We ran RPBE at r²SCAN's lattice on a hydrogen interstitial neighboring chlorine at the carbon position in 4H-carborundum (4H, q = +2, Cs symmetry) (remark: the structure may be metastable in r2SCAN) and found that its bond length r(H–Si) in the defect centre is 1.487 Å.
When a vacancy of Si next to interstitial H in diamond cubic Si (Fd-3m) (charge +1, C3v symmetry) is calculated with r²SCAN, the H-Si bond distance at the defect in the 64-site cell with one k-point is 1.487 Å and the total spin magnetic moment is 0 μ_B.
We ran HSE06 at r²SCAN's lattice on a hydrogen interstitial neighboring silicon at the arsenic position in cubic gallium(III) arsenide (defect charge 0, pseudo-C_3v configuration) and found that its H-Si bond distance at the defect in the 64-site cell with one k-point is 1.525 Å.
We ran PBEsol at r²SCAN's lattice on a hydrogen interstitial neighboring phosphorus at the germanium position in zincblende Si<sub>0.5</sub>Ge<sub>0.5</sub> (ordered alloy, q = 0, C3v) and found that its H-Si bond distance at the defect in the 64-site cell with one k-point is 1.587 Å and its average distance between the defect P and its 3 neighbouring Si atoms in a supercell of 64 lattice sites sampled at a single k-point is 2.325 Å.
When a hydrogen interstitial neighboring an oxygen vacancy defect in zircon-type hafnium orthosilicate (charge state +1, Cs symmetry) is calculated with r²SCAN (remark: the H fills the vacancy), the bond length r(H–Si) in the defect centre is 1.524 Å and the total spin magnetic moment is 0 μ_B.
When a hydrogen interstitial neighboring fluorine at the oxygen position in α-quartz silicon dioxide (C1-symmetric defect with net charge 0) is calculated with r²SCAN, the bond length r(H–Si) in the defect centre is 1.439 Å, the bond length r(F–Si) in the defect centre is 1.582 Å and the total spin magnetic moment is 0 μ_B.
We ran PBEsol at r²SCAN's lattice on a hydrogen interstitial neighboring silicon at the gallium position in wurtzite gallium(III) nitride (charge state 0, Cs symmetry) and found that its bond length r(H–Si) in the defect centre is 1.610 Å.
When a hydrogen interstitial neighboring a nitrogen vacancy defect in β-trisilicon tetranitride (charge state -3, Cs symmetry) is calculated with PBEsol at r²SCAN's lattice, the bond length r(H–Si) in the defect centre is 1.598 Å.
We ran r²SCAN on a hydrogen interstitial neighboring an oxygen vacancy defect in disilicon dinitride oxide (Si<sub>2</sub>N<sub>2</sub>O) (Cmc2<sub>1</sub>) (C1-symmetric defect with net charge -2) and found that its bond length r(H–Si) in the defect centre is 1.558 Å and its total spin magnetic moment is 1 μ_B.